r²SCAN+SOC run on TiTa5Al2C4 (P3m1), Mg substituting for Ti, 1 in 4 (remark: doubtful: it includes the strain energy of another functional's geometry) finished: substitution energy E_sub = 2.34 eV
PBEsol run on WAl₅ (P6₃22), Mn_W defect, 1 in 6 finished: density of states within about 0.4 eV of the Fermi energy = 0.221 states/eV per atom